DFT results

Ba5Ca in P4/mmm, no. 123, (110)-oriented surface, 10.3 Å slab by HSE06 -> work function 2.41 eV
TiIrAu in C2/m, (100) surface, 4.4 Å film by optB88-vdW -> work function 4.80 eV
Y2Pt4InAl in P-3m1, no. 164, (10-10)-oriented surface, 7.7 Å slab by r2SCAN+SOC -> work function 3.86 eV
Ca, (0001) film, about 13 Å thick by EV93 -> work function 2.90 eV
CrMnAl2 in P4mm, no. 99, (110)-oriented surface, 6.1 Å slab by vdW-DF -> work function 4.38 eV
PtNiCu2Al6 in Cm, no. 8, (010)-oriented surface, 4.1 Å slab by LDA -> work function 4.65 eV
MoIr, (110) thin film, ~10 Å thick ({100} of the parent cubic lattice) by vdW-DF-cx -> work function 4.79 eV
YScGe2 in Pmc21, (110) surface, 9.4 Å film by optB86b-vdW -> work function 3.26 eV
ScNiSn in F-43m, no. 216, (110)-oriented surface, 4.3 Å slab by vdW-DF-cx -> work function 3.86 eV
ordered Zr0.25Ti0.75Te2, neutral Te vacancy (next to 2 Ti and 1 Zr) in a sheet, 36-atom host supercell by mBEEF -> work function 5.02 eV
La3RhAu, (110) thin film, thickness: approx. 12 Å, indexing: ordered cell by PBEsol -> work function 2.90 eV
BaIrAs2, (001) thin film, thickness: approx. 11 Å, indexing: ordered cell by HISS -> work function 3.46 eV
Hf4Zr2CN5 in C2/m, no. 12, (010)-oriented surface, 4.8 Å slab by SOGGA -> work function 3.36 eV
BaPd2Ga in R-3m, no. 166, (10-10)-oriented surface, 7.6 Å slab by r²SCAN -> work function 3.13 eV
Ag2TeI4 in I4/m, (100) surface, 4.0 Å film by WC -> work function 5.54 eV
ordered Zr0.25Ti0.75N in I4/mmm, no. 139, (100)-oriented surface, 10.8 Å slab by PBEsol -> work function 2.73 eV